Q: What does r²SCAN give for Ba$_3$Rh$_2$O$_9$ (R-3c)?
A: The E$_f$ is -1.80 eV/atom.

Q: What does r²SCAN give for Sr2MgZn4Sn3 (P-4m2)?
A: The E$_f$ is -0.40 eV/atom.

Q: What does r²SCAN give for ZrTaAlC (P-6m2)?
A: The E$_f$ is -0.67 eV/atom.

Task: estimate the r²SCAN result for Y$_4$CuSeS$_2$ (P2/m).
Answer: E$_f$ -1.68 eV/atom

Task: estimate the r²SCAN result for Sc3Ru2PdSn3 (P-62m).
Answer: E$_f$ -0.66 eV/atom

Q: What does r²SCAN give for Na2TcO4 (Fd-3m)?
A: The E$_f$ is -1.79 eV/atom.

Task: estimate the r2SCAN+U result for UK$_2$CsF$_8$ (No. 139).
Answer: E$_f$ -3.47 eV/atom

Q: What does r2SCAN+rVV10 give for Tl4BiSc3Te8 (R-3m)?
A: The E$_f$ is -0.89 eV/atom.

Task: estimate the r²SCAN result for NiPd$_5$Cu$_2$ (Pbam).
Answer: E$_f$ -0.06 eV/atom

Q: What does r2SCAN+rVV10 give for AuIn5Se8 (P-42m)?
A: The E$_f$ is -0.58 eV/atom.

Task: estimate the r²SCAN result for MnRh$_4$ZnGa$_2$ (P4/mmm).
Answer: E$_f$ -0.68 eV/atom

Task: estimate the r2SCAN+rVV10 result for AuY$_6$Te$_5$ (No. 12).
Answer: E$_f$ -1.50 eV/atom

Q: What does r²SCAN give for Ca4RhIr (C2/c)?
A: The E$_f$ is -0.34 eV/atom.

Q: What does r²SCAN give for SrNiRh$_2$Ga$_4$ (R-3m)?
A: The E$_f$ is -0.58 eV/atom.

Q: What does r²SCAN give for Hf$_2$ZrPd$_4$As$_4$ (Pm)?
A: The E$_f$ is -0.88 eV/atom.

Task: estimate the r²SCAN result for Co$_5$ZnGa$_4$ (P4/mmm).
Answer: E$_f$ -0.14 eV/atom

Task: estimate the r²SCAN result for CuIrTaO$_6$ (P4$_2$nm).
Answer: E$_f$ -1.64 eV/atom

Task: estimate the r²SCAN result for SrPt$_2$AlSn (P4/nmm).
Answer: E$_f$ -0.93 eV/atom

Q: What does r²SCAN give for Zr$_3$NiIr$_2$ZnGa$_2$ (Amm2)?
A: The E$_f$ is -0.80 eV/atom.

Q: What does r2SCAN+rVV10 give for Rb5LiO2Se (P4/mmm)?
A: The E$_f$ is -1.29 eV/atom.

Task: estimate the r2SCAN+rVV10 result for C$_{12}$H$_{15}$Cl$_3$NO$_5$P (P2$_1$).
Answer: E$_f$ -0.36 eV/atom

Q: What does r²SCAN give for La$_2$Rh$_4$GeSi$_3$ (P-4m2)?
A: The E$_f$ is -1.05 eV/atom.

Q: What does r²SCAN give for Cu$_2$PtO$_5$ (C2/c)?
A: The E$_f$ is -0.56 eV/atom.

Task: estimate the r2SCAN+U result for Cu$_6$CrO$_8$ (Pm-3).
Answer: E$_f$ -0.91 eV/atom